First-principles data

Task: estimate the HSE06 result for tetragonal BeGa$_2$SnN$_4$ [I$\bar{4}$2m].
Answer: calculated min. direct gap 2.73 eV

Task: estimate the r²SCAN+rVV10 result for tetragonal Li$_2$Cd$_5$SiTe$_8$ [I$\bar{4}$m2].
Answer: modulus of elasticity in shear 11 GPa and modulus of elasticity 30 GPa

Q: What does r²SCANh give for hexagonal AlNb$_3$O$_6$ [P6$_3$22]?
A: The calculated min. direct gap is 2.32 eV, the calculated band gap including spin-orbit coupling is 2.08 eV, the volumetric mass density is 6.14 g/cm³ and the E$_{compound}$ − E$_{competing}$ phases is 63 meV per atom.

Task: estimate the r²SCAN result for a (101)-oriented surface of orthorhombic Mn$_2$FeB$_4$ [Immm].
Answer: surface energy σ 2.17 J m-2